According to WC, SrTe2 (1 0 0) (I4/mcm, No. 140) (6.9 Å thin film) (remark: doubtful: it includes the strain energy of another functional's geometry) has a surface energy of 0.45 J/m².

According to rev-vdW-DF2, a neutral Ag_Ga center in SrAg2GaSn (Imm2, No. 44) (25-atom cell, μi = μi(pure element)) (remark: doubtful: it includes the strain energy of another functional's geometry) has a formation energy of 0.62 eV.

At the SevenNet-l3i5 (machine-learned potential) level, a neutral N interstitial in SrMg11Ni (P-1) (26-atom cell, from the pure elements) shows a formation energy of -0.89 eV.

According to DFT-r2SCAN, NaGeSb (10-10) (P63mc, No. 186) (7.0 Å thin film) has an electron affinity of 3.39 eV.

At the AM05 level, a N_O center (site 1 of 4) in HfW2RuO8 (Cmm2, No. 35) (substituted fraction x = 1/16) (remark: doubtful: it includes the strain energy of another functional's geometry) shows a substitution energy of 2.41 eV.

According to DFT-r2SCAN, CaAgGe2 (0 1 0) (Pnma, No. 62) (10.8 Å thin film) has a surface energy of 0.93 J/m².

At the DFT-r2SCAN level, a Ti_Zr center (8-fold site) in Zr5Ga3 (P63/mcm, No. 193) (substituted fraction x = 1/20) shows a substitution energy of 0.07 eV.

At the DFT-r2SCAN level, Cs2TiClBr5 (1 0 0) (I4mm, No. 107) (14.9 Å thin film) shows a computed band gap of 1.79 eV.

At the HISS+SOC level, the (100) surface of Cs2SnCl3Br (I4mm) (8.2 Å film) shows a computed band gap of 3.05 eV.

According to DFT-HSE06, a Ga_Al center (site 3 of 3) in In4Al3P5Sb2 (Cm, No. 8) (16.7% Ga doping) has a lattice constant a of 18.13 Å, a lattice constant b of 4.167 Å, a lattice constant c of 10.23 Å, a mean distance from the doped site to its 4 nearest neighbours of 2.505 Å and a change in volume per atom of -0.051 %.

At the DFT-r2SCAN level, Te substituting for Se (3-fold site) in Mo3Se4 (R-3) (1 in 16) shows a substitution energy of 0.54 eV.

At the DFT-HSE06 level, YScN2 (0 0 1) (I41/amd, No. 141) (11.6 Å thin film) shows a computed smallest direct gap of 1.076 eV.

According to DFT-PBEsol, Mn substituting for Fe in FeCoAs (P-62m) (1 in 9) has a substitution energy of -0.30 eV.

According to DFT-HSE06, an In_Sc center in Sc2ZrN2 (R-3m, No. 166) (substituted fraction x = 1/14) has a density of states within about 0.4 eV of the Fermi level of 0.395 states/eV per atom.

According to r2SCAN+rVV10, Heusler MnRu2Sn (1 1 0) (6.5 Å thin film) (remark: not the ground state; doubtful) has a spin polarisation near the Fermi level of 27.50 %.

At the PET-OMAD-S (machine-learned potential) level, PdPt3Cu2Al2 (Fmm2, No. 42) shows a shear modulus (Hill average) of 73.54 GPa, a Young's modulus (Hill average) of 195.8 GPa, a highest zone-centre vibration of the computed cell of 351.9 cm⁻¹, an energy of mixing from Pt2CuAl and Pd2CuAl in the Pmmm structure of -6.626 meV/atom, a Poisson's ratio (Hill average) of 0.331 and a longitudinal speed of sound in a polycrystal of 4.666 km/s.